Simulation summary

RhNiPt3 (Cm); PBEsol+DMFT; largest lasting moment of a d shell in the paramagnet: 0.383 μB; largest instantaneous moment of a d shell: 1.291 μB; mass enhancement of the quasiparticles: 1.426
TaNbZn$_{2}$ (P4mm); HSE03; volume: 17.0 Å³ per atom
Sc$_{4}$PtAu$_{3}$ (Pmmm), neutral scandium vacancy (next to 8 Au), supercell size: 32 atoms, reference: pure elements; r2SCAN+rVV10; formation energy: 1.94 eV
Y2NiAl4Si2 (I4/mmm), neutral Ni-on-Si antisite, 36-atom cell, from the pure elements; SevenNet-l3i5 (machine-learned potential); formation energy: 0.03 eV
Pd$_{4}$NiIn$_{5}$ (P4/mmm), (110)-oriented surface, 9.0-Å-thick slab; DFT-r2SCAN; work function: 4.52 eV
AuCrTe2 (R-3m); DFT-r2SCAN; volume: 28.4 Å³ per atom
MgBi$_{2}$O$_{4}$ (C2/m), arsenic at the oxygen position (next to 1 Bi and 2 Mg), 1/16 substitution; mTASK; net spin moment of the cell: 0.997 μB; largest spin moment on one atom: 0.384 μB
Zr2Nb2C3 (C2/m); PET-OMAD-S (machine-learned potential); volume: 13.5 Å³ per atom
L12 NbRu$_{3}$, chromium at the ruthenium position, 1/24 substitution; DFT-PBEsol; lattice constant a: 3.850 Å; mean distance from the doped site to its 12 nearest neighbours: 2.717 Å; change in volume per atom: -0.124 %
ZrTiSi (I4/mmm); r2SCAN+SOC; density of states within about 0.2 eV of the Fermi level: 0.904 states/eV per atom
ZrCuSn (Pnma), (010)-oriented surface, 8.6-Å-thick slab; DFT-PBEsol; work function: 4.25 eV
Mg2CdZnO4 (Cmmm); DFT-PBEsol (remark: doubtful); hole mass (harmonic mean over directions): 0.678 m_e